compound  system  functional  remark  XPS binding-energy shift of Zr 3d from the same atom's defect-free value [eV]  ΔEB^initial(Zr 3d) vs. the same atom without the defect [eV]
o-Hf₀.₅Zr₀.₅O₂(100) on a-SiO₂  Zr atom (bonded to 6 O at 2.03 to 2.29 Å and 1 H at 2.15 Å; bonded to the added H; 1.1 Å into the orthorhombic Hf0.5Zr0.5O2 from the interface) at interstitial H (charge -1; 0.4 Å into the amorphous SiO2 from the interface) in a stack  PBEsol ΔSCF on HSE06 geometries  atoms' shifts narrowly missed their lab check; one small model of the interface; the alloy is an ordered stand-in  -0.39  -0.34